First-principles data

Crystal & Symmetry & Theory & Energy gain of noncollinear order over the lowest collinear state [meV per magnetic atom] & Stabilisation energy of non-collinear magnetic order at fixed crystal structure [meV per magnetic atom] & Noncoplanar energy gain ΔE vs. the lowest collinear or coplanar spin arrangement [meV per magnetic atom] & Energy gain of the lowest magnetic state found (collinear or noncollinear) over the trial's own order [meV per magnetic atom] & net magnetisation per magnetic atom with non-collinear spins allowed [μB] & Magnetization allowing for noncollinear spins [T] \\
\hline
cubic Fe$_4$MnCdO$_8$ & F$\bar{4}$3m & r²SCAN+U & 0.0 & 0.0 & 0.0 & 0.0 & 3.00 & 1.08 \\